Computed values

| compound | system | functional | formation energy with Fermi level at valence band top (charge -1) [eV] |
|---|---|---|---|
| argyrodite Ag8GeS6 | phosphorus substituting for sulfur (PS), 4a position (0.12, 0.27, -0.01), optimal growth conditions for forming this defect | r2SCAN with HSE06 band edges | 1.72 |